dimerized Si(100) (2×1) with a single H chemisorbed on every dimer atom, one impact of a neutral 25 eV Xe atom, normal incidence aimed 1.92 Å from one Si and 0.14 Å from another, these lying 1.2 Å and 2.5 Å below the top respectively, slab at 0 K, host's highest atom as depth zero with negative values above it | r²SCAN molecular dynamics (remark: one trajectory, not a mean) | slab kinetic energy at 1.3 fs: 0.00 eV | slab kinetic energy at 11.6 fs: 0.00 eV | slab kinetic energy at 22.3 fs: 0.02 eV | slab kinetic energy at 33.1 fs: 0.03 eV | slab kinetic energy at 44.1 fs: 0.07 eV | slab kinetic energy at 55.1 fs: 0.38 eV